With B3LYP-D4/C-PCM with no outer waters, we obtain for [RuF4(OH)(H2O)]− in water (octahedral, triplet) a length of the shortest Ru–F bond of 1.909 Å, a length of the longest ruthenium–fluorine bond of 1.960 Å, a Ru–O distance to the hydroxido ligand of 1.909 Å and a distance between ruthenium and the coordinated water oxygen of 2.142 Å.